Computed values

Within mBEEF, CuPdAu10 [C2/m] (remark: doubtful: it includes the strain energy of another functional's geometry) is found to have an excess enthalpy over a mechanical mixture of Cmmm PdAu5 and Cmmm CuAu5 of 5.662 meV atom⁻¹.